Simulation summary

Task: estimate the r2SCAN+U result for MgNiGeO4 (Imma, no. 74) (remark: without LO-TO splitting).
Answer: highest zone-center phonon 768 cm-1